B2 AlRh, -3% biaxial strain in the (110) plane, other dimensions held / DFT (PBEsol) / electronic DOS in a window of about ±0.2 eV centered on the Fermi energy: 0.262 states/eV per atom / average vF: 5.755 10⁵ m/s / energy difference ΔE with respect to the unstrained lattice: 40.78 meV/atom / average in-plane stress (tensile positive): -18.03 GPa